Formula, System, Theory, Electron affinity (EA) [eV]
CdCl2, "sheet, two layers, parallel, Cl over Cd", r2SCAN+rVV10, 4.0